* the aqueous cleavage of the Si-O bond of Si(NH2)2(OH)-OSiH3 (a cluster model of silicon oxynitride) by HF with H3PO4, 3 further explicit waters, etchant at 1 mol/L, its parts already together, associative path: ωB97M-V/C-PCM//B3LYP-D4 (remark: this method missed its lab check; the change with temperature is unreliable; probably overstates the barrier, as another protonated group would leave first) log10 of the Eyring rate constant per bond (s⁻¹) at 80 °C and 1 M preassociated etchant 2.5, log10 of the Eyring rate constant per bond (s⁻¹) at 160 °C and 1 M preassociated etchant 4.3
* dissociation of adsorbed SiH2SiH2 into 2 adsorbed SiH2 on the Si/Ti-terminated Ti5Si3(0001) surface: harmonic transition-state theory on rev-vdW-DF2 (remark: this method missed its lab check on barriers; the program warned about an electronic state) log10 kf(200 °C) in s⁻¹ 5.5, log10 kf(300 °C) in s⁻¹ 6.8, log10 kf(400 °C) in s⁻¹ 7.8, log10 of the site-normalized backward rate constant in s⁻¹ at unit coverages, 300 °C 1.6
* GeS2 in the amorphous state, one Xe atom, at one cell's bottleneck, centred 2.59 Å from the nearest atom of the undisturbed glass, closest contact Xe to S 3.30 Å, at the transition state: r²SCAN+rVV10 (remark: a learned potential made the glass; the top is approximate, as no saddle converged) Bader atomic charge Q(Xe) 0.03 e, greatest distance moved by any atom of the glass 0.87 Å, ΔE_strain of the amorphous host 0.57 eV
* a-In-Ga-O (cation ratio In:Ga = 1:5), O atom (bonded to 3 Ga; 3.05 Å from the defect) at an O vacancy (charge 0; the missing O was bonded to 1 In and 2 Ga; nearest metals Ga at 1.3 Å, Ga at 1.4 Å, In at 2.6 Å, Ga at 3.3 Å and In at 3.7 Å): r²SCAN (remark: such values missed their lab check; a learned potential made the glass) ¹⁷O C_Q 5.67 MHz, asymmetry parameter of the nuclear quadrupole interaction 0.18
* Zn at the Σ3 (112)[1-10] symmetric tilt grain boundary in fcc Rh, substituting for Rh, 5.65 solute atoms per nm²: PBEsol + Landauer transport (remark: the same calculation in r2SCAN missed its lab check on pure metals' clean boundaries; may not be converged) change in specific resistance relative to the clean grain boundary 0.158 fΩ m², Sharvin-corrected specific resistance 0.543 fΩ m², mean reflection coefficient for electrons 55.5 %, Landauer G/A 1.022 ×10¹⁵ S/m²
* α-cristobalite SiO2(101) with 4.9 single silanols per nm², band of the Si-O stretch of OH bonded to Si (mixed with the bend of OH bonded to Si; motion of the slab's own bonds; 6 modes per cell) at the reacting site before the step O-H* + SiMe3(OMe) → O-SiMe2(OMe)* + CH4, 1.6 nm² cell: GGA-PBEsol (remark: not checked against measurements) IR band intensity per simulation cell (electric field along the surface normal) 390 km/mol
* ordered Hf0.5Zr0.5O2 (Pc), complex of an Y atom occupying a Zr lattice site and a N atom occupying an O lattice site (Y_Zr–N_O), polar orthorhombic phase, Hf and Zr in alternate (001) planes, charge +3, spin 1/2, on the O site with 1 Hf and 2 Zr at a mean 2.11 Å, about C1 symmetry, nucleus: Y with 7 O at 2.09 to 2.77 Å and 1 N at 2.35 Å, part of the defect, 2.35 Å from the atom with the most spin: PBEsol on HSE06 geometries (remark: the isotropic part lacks core polarization) isotropic part of the ⁸⁹Y hyperfine tensor -3.05 MHz, ⁸⁹Y uniaxial hyperfine constant (A∥ − a_iso)/2 -3.07 MHz
* amorphous In-Ga-Zn oxide (In:Ga:Zn = 2:3:1), O atom (bonded to 3 In and 1 Zn; 3.32 Å from the defect) at an O vacancy holding one H (charge +1; as H on metal; the missing O was bonded to 3 In; nearest metals In at 2.0 Å, In at 2.1 Å, In at 2.4 Å, Ga at 3.1 Å and Zn at 3.3 Å): r²SCAN (remark: such values missed their lab check; a learned potential made the glass) ¹⁷O C_Q -2.27 MHz, asymmetry parameter of the nuclear quadrupole interaction 0.56
* a-In-Ga-O (cation ratio In:Ga = 1:1), Ga atom (bonded to 4 O; 2.77 Å from the defect) at an O vacancy holding one H (charge +1; as H on metal; the missing O was bonded to 1 In and 2 Ga; nearest metals Ga at 1.9 Å, In at 2.2 Å, Ga at 2.4 Å, Ga at 2.9 Å and Ga at 3.5 Å): r²SCAN (remark: such values missed their lab check; a learned potential made the glass) NQCC C_Q for Ga-71 -6.7 MHz, asymmetry parameter of the nuclear quadrupole interaction 0.88
* V_O near an interface of Hf0.5Zr0.5O2/SiO2/Si(001), 3.6 Å into the amorphous Hf0.5Zr0.5O2 from interface 2, the first interface of SiO2 with Hf0.5Zr0.5O2, at a site bonded to 1 Hf + 3 Zr, Fermi level at the VBM of Si, against O2 molecules: HISS (remark: one site in one model; a nearby site is lower; a lower state of another sort isn't counted; not checked against measurements) formation energy for a defect charge of +1 4.62 eV
* gas-phase ligand exchange between Ti(CH3)Cl3 and AlH(CH3)2 to form TiHCl3 and Al(CH3)3: PBE0-D3(BJ)//ωB97X-D3(BJ) (remark: not checked against measurements) enthalpy of the singlet transition state for step 1 of 2 relative to the separated reactants at 298 K -15.4 kJ/mol
* N dangling bond (backed by two Si) near the interface of Si3N4 on GaN(1-100), 3.4 Å into the amorphous Si3N4 from interface 2, total charge 0, reaction: N• + H2 → N-H + H: r²SCAN (remark: one path at one site in one model; the released atom ends up bonded, not free; more than one step, with one saddle converged; not checked against measurements) barrier for the forward reaction 0.10 eV
* 2H-WS2 (P63/mmc), Au atom occupying a W lattice site (Au_W), with the pure elements as reservoirs: HSE (remark: a hybrid suits this metal reservoir poorly; not checked against measurements) formation energy in the +1 charge state with the Fermi level at the valence band maximum 7.35 eV
* OsSi (Pm-3m), free-standing 3.95 nm thick (110) film, 19 atomic layers, 300 K, current along [001], by projection on atomic spheres: r²SCAN layer-resolved ballistic conductance fraction (layer 7 from the top, mixed Os–Si plane) 4.1 %, layer-resolved ballistic conductance fraction (layer 8 from the top, mixed Os–Si plane) 4.1 %, layer-resolved ballistic conductance fraction (layer 9 from the top, mixed Os–Si plane) 4.1 %, layer-resolved ballistic conductance fraction (layer 10 from the top, mixed Os–Si plane) 4.1 %
* Ti(OiPr)4 adsorbed on W(110), with half a layer of O in threefold hollows (2×1), coverage 0.59 per nm², intact: vdW-DF2 shortest O_ads–W_surf bond distance 2.20 Å
* monoclinic Ga2O3, complex of a missing O atom and a N atom occupying an O lattice site (v_O–N_O), on the O site with 4 Ga neighbours at a mean 2.01 Å and the O site with 4 Ga neighbours at a mean 2.01 Å, net spin 1 μB at charge +2 and 0 μB at charge +1, in a metastable form at charge +2: HISS (remark: the host also self-traps holes; such values missed their lab check) vertical PL energy, valence band hole captured by the defect at q = +1 0.14 eV, vertical valence-band-to-defect transition energy, initial charge +2 3.48 eV
* AbbA BccB-to-AbbA CaaC sliding path of the Te-Ga-Ga-Se-Se-Ga-Ga-Te (bottom to top) Ga2SeTe bilayer of GaSe-type layers, sites lettered from the bottom, anions in capitals: r²SCAN+rVV10 (remark: this method missed its lab check) width of a shear stacking boundary according to the Frenkel-Kontorova model 4.03 nm
* bixbyite-structure Y2O3(111) fluorinated to 3.1 F per nm², reaction Y* + TMEDA(g) → Y(TMEDA)* (TMEDA = tetramethylethylenediamine) at a top Y atom (originally bonded to 3 O and 3 F), 1.94 nm² cell: ωB97M-V//r²SCAN+rVV10 (remark: not checked against measurements) ligand uptake energy (negative = exothermic) -1.21 eV
* a-In-Ga-O (cation ratio In:Ga = 2:1), O atom (bonded to 4 In and 1 Ga; 2.94 Å from the defect) at interstitial H (charge -1; as H on metal; nearest metals Ga at 1.6 Å, In at 2.1 Å, In at 2.6 Å, In at 3.2 Å and In at 3.5 Å): HSE06 on r²SCAN geometries (remark: such values missed their lab check; a learned potential made the glass; usually not the lowest form at this charge; the sign means little, as η is near 1) ¹⁷O C_Q 2.69 MHz
* adsorbed cyclo[C(CH3)(SiI3)CHCHCHCH] → adsorbed methylcyclopentadienyl + adsorbed SiI3 on ZrSi2(021), Si-terminated, axes c < a < b: RPBE//rev-vdW-DF2 TS energy vs. gas-phase reactant 1.47 eV
* monoclinic HfO2, complex of a S atom occupying an O lattice site and a S atom occupying an O lattice site (S_O–S_O), charge +1, spin 1/2, on the O site with 3 Hf at a mean 2.08 Å and the O site with 3 Hf at a mean 2.08 Å, about C1 symmetry, nucleus: S with 4 Hf at 2.40 to 3.08 Å and 1 S at 2.54 Å, part of the defect, 2.54 Å from the atom with the most spin: HSE (remark: this charge is never the stable one; the isotropic part lacks core polarization) A_iso(³³S) 88.2 MHz, uniaxial hyperfine constant (A∥ − a)/2 of sulfur-33 27.9 MHz
* P42/nmc tetragonal ZrO2, In on 6.25% of cation sites, compensating O vacancies on 1.56% of O sites, clamped to the polar phase's (001) plane at -2% biaxial strain, in its own lowest orientation, one quasi-random Zr30In2O63 cell: r²SCAN (remark: the same calculation in r2SCAN+rVV10 missed its lab check) energy referenced to the polar Pca21 film 8.4 meV per formula unit
* one F atom replacing one O atom in amorphous In-Ga-Zn oxide (In:Ga:Zn atomic ratio 3:1:2), mean over sites: r²SCAN (remark: a learned potential made the glass; not checked against measurements; a lower hop is often missed; one hop doesn't show how mobile it is; the sites that gave a value needn't be typical) minimum single-hop activation energy for F migration, q = +1 1.20 eV
* HfO2/SiO2/Si(001), interstitial H (charge -1; 1.4 Å into the amorphous SiO2 from the Si/SiO2 interface at the channel's upper face; nearest its centre are H at 0.0 Å, Si at 1.5 Å and O at 2.4 Å) in a stack: PBEsol on HSE06 geometries (remark: atoms' shifts narrowly missed their lab check; one small model of the interface) initial-state shift in the 2p binding energy of one silicon atom caused by the defect centered 3.6 Å away -0.21 eV, initial-state shift in the 2p binding energy of one silicon atom caused by the defect centered 3.7 Å away -0.20 eV, initial-state shift in the 1s binding energy of one oxygen atom caused by the defect centered 3.7 Å away -0.12 eV, initial-state shift in the 1s binding energy of one oxygen atom caused by the defect centered 3.8 Å away -0.10 eV, initial-state shift in the 2p binding energy of one silicon atom caused by the defect centered 3.8 Å away -0.23 eV, initial-state shift in the 1s binding energy of one oxygen atom caused by the defect centered 3.9 Å away 0.01 eV
* single silver adatom at an A-type step, with its square microfacet, on Hf(0001): transition-state theory on RPBE with PBEsol's prefactor (remark: the same calculation in r2SCAN+rVV10 missed its lab check on barriers; the slab's magnetism may be an artefact) interlayer mass-transport rate per path, hopping mechanism, downward, at 25 °C 96000 s⁻¹, interlayer mass-transport rate per path, hopping mechanism, downward, at 100 °C 2.7e+06 s⁻¹, interlayer mass-transport rate per path, hopping mechanism, downward, at 250 °C 1.2e+08 s⁻¹, interlayer mass-transport rate per path, hopping mechanism, downward, at 400 °C 9.6e+08 s⁻¹
* gaseous GaMe2(iPr-amd), name: (N,N'-diisopropylacetamidinato)dimethylgallium: binary-encounter-Bethe (BEB) theory on G0W0 levels//ωB97X-D3(BJ) (remark: this method missed its lab check) maximum total electron-impact ionization cross section 37.0 Å²
* gaseous Se(NHMe)(NEtMe), name: (ethylmethylamido)(methylamido)selenium: binary-encounter-Bethe (BEB) theory on G0W0 levels//ωB97X-D3(BJ) (remark: not checked against measurements) peak position of the electron-impact ionization cross section 70 eV
* second intermediate in the cleavage of the Si–O bond of the SiO2 cluster model SiF3-OSi(OH)3 by OH⁻ in aqueous solution, 4 further explicit waters, etchant at 1 mol/L, associative path; at this point: adduct: B3LYP-D4/C-PCM Si–O distance to the leaving group 1.643 Å
* interstitial H near the interface of amorphous Al2O3 on bixbyite In2O3(001), 7.3 Å into the bixbyite In2O3 from interface 1, bonded to 1 O at charge +1, bonded to 2 In at charge -1: HSE (remark: one site in one model; its depth differs with its charge) shortest bond distance from the H atom, to a neighbouring O, charge state +1 0.981 Å
* Ge4SeS3 (P-1), interstitial Ru, an ordered alloy: DD-RSH-CAM (remark: a lower state may be missing; less sure for a partly filled d or f shell; a charge may not be stable; this method missed its lab check) (2+/+) level relative to the valence band maximum 0.71 eV, (2+/+) level's depth below the conduction band minimum 0.87 eV, (+/0) level relative to the valence band maximum 0.88 eV, (+/0) level's depth below the conduction band minimum 0.69 eV, (0/−) level relative to the valence band maximum 0.93 eV, (0/−) level's depth below the conduction band minimum 0.64 eV
* initially bare Cu(111), then modified (added I: 6.1 per nm²), recoil ejection of I from the surface, kick along the outward normal to the I atom, which has 3 I-Cu bonds to the surface and is outermost, 0.66 nm² cell at 0 K, one trajectory after a recoil of 3.1 eV: r²SCAN molecular dynamics (remark: may be off, as the trajectory didn't conserve energy well) force pulling the I atom back toward the surface at 24.77 fs 1.44 eV/Å, force pulling the I atom back toward the surface at 53.92 fs 1.30 eV/Å, force pulling the I atom back toward the surface at 88.52 fs 1.03 eV/Å, force pulling the I atom back toward the surface at 124.4 fs 0.75 eV/Å, force pulling the I atom back toward the surface at 178.2 fs 0.45 eV/Å, force pulling the I atom back toward the surface at 237.99 fs 0.25 eV/Å
* hydroxylated (0001) surface of wurtzite ZnO with 5.6 bridging OH groups per nm², surface Zn atom (bonded to 3 O, and to N of the adsorbate; 1.1 Å below the adsorbate-free surface's top heavy atom) beside the adsorbed product of the step O-H* + Ga(NMe2)3 → O-Ga(NMe2)2* + HNMe2, coverage 0.92 per nm²: r²SCAN+rVV10 (remark: the slab has an unscreened polarization field; the product may have lower forms) distance from Zn to its nearest bonded O neighbour 1.96 Å, distance from Zn to its farthest bonded O neighbor 2.04 Å, Zn–N bond length to the adsorbate 2.03 Å